First-principles data

C10H28Cl4P4Si (space group P-1) | r2SCAN+rVV10 shifted to the HSE06 gap | principal refractive index at 589 nm (29° from b) 1.74 | principal refractive index at 589 nm (32° from a) 1.76 | RI at 589 nm (29° from the c axis) 1.78
NbV3Cr4 (space group P4/mmm) | r2SCAN | C_abs/V of a small sphere in water (400–700 nm) 7.0 μm²/μm³ | C_abs/V of a small sphere in water (700–1350 nm) 6.4 μm²/μm³
FeIrSi (space group #62) | r2SCAN | Fe 3d PDOS at E_F (states/eV/Fe atom) 1.00 | Ir 5d PDOS at E_F (states/eV/Ir atom) 0.40 | Si 3p PDOS at E_F (states/eV/Si atom) 0.16
Y3AgAl3Sn2 (space group #189) | r2SCAN | electron occupation of the 5s subshell per tin atom 1.2 | occupied Sn 5s band center relative to the Fermi level -8.11 eV | electron occupation of the 5p subshell per tin atom 3.0 | occupied Sn 5p band center relative to the Fermi level -2.93 eV
Sr5Si2N6 (space group #15) | r2SCAN | energy separation between the two highest valence bands 0.02 eV
CaZrO3 (calcium zirconium trioxide) (space group #62) | r2SCAN | electron effective mass along [100] 2.4 m_0 | c-axis electron effective mass 5.0 m_0 | electron effective mass m_e* along the b direction 5.4 m_0
Hf4ZrCu (space group #123) | r2SCAN | plasma energy 3.66 eV | rms electron group velocity at E_F 3.34 ×10⁵ m/s | ρ·λ 13.2 ×10⁻¹⁶ Ω m² | minimum unscreened plasma frequency 3.01 eV | largest principal plasma frequency 3.95 eV | ρ_0λ along the best axis 11.2 ×10⁻¹⁶ Ω m²
Sc4ZrRu (space group P4/mmm) | r2SCAN | L* value 73 | color coordinate a* 4 | CIELAB b* -2 | CIELAB chroma 5
LiTaMo2O6 (space group #146) | r2SCAN+U | electron eff. mass (ab plane) 4.8 m_0 | c-axis electron effective mass 10 m_0
ScTaNi4Al2 (space group P4/mmm) | r2SCAN | absolute value of eQV_zz/h at the tantalum nucleus 78.0 MHz | Ta NQR frequency ν_NQR (highest line) 16.7 MHz | main component V_zz of the EFG tensor at Ni -0.26 ×10²¹ V/m² | EFG asymmetry parameter η at the Ni site 0.63 | absolute value of eQV_zz/h at the nickel nucleus 1.01 MHz | Ni NQR frequency ν_NQR (highest line) 0.537 MHz
CrH2P3O10·2H2O (space group #13) | r2SCAN+U+rVV10 | magnetic moment on the chromium atom 2.42 μ_B
BaHfS3 (barium hafnium sulfide) (space group #12) | r2SCAN+rVV10 | electron DOS mass m_de 0.34 m_0 | conduction band effective density of states N_c at room temperature 4.9e+18 cm⁻³ | ΔE to next CB 1.60 eV | hole eff. mass 0.74 m_0 | density of states effective mass of holes 2.2 m_0 | valence band effective density of states N_v at room temperature 8e+19 cm⁻³
ordered Ba0.5Sr0.5HCl (space group #99) | r2SCAN | hole effective mass in the ab plane 10 m_0 | hole effective mass along [001] 3.0 m_0
Na2Au2PuSe4 (space group #12) | r2SCAN | magnetic moment 0.0 μB/atom
Fe2AuBr8 (space group #12) | r2SCAN+U+rVV10 | b-axis hole mass m_h,b 3.0 m_0 | m_h* along [10−1] 9.6 m_0 | hole effective mass at 23° from the c* axis 32 m_0
ordered MgIn0.5Ga4.5 (space group #123) | r2SCAN | L* value 96 | color coordinate a* 0.00 | CIELAB b* 0.00 | CIELAB chroma 0.00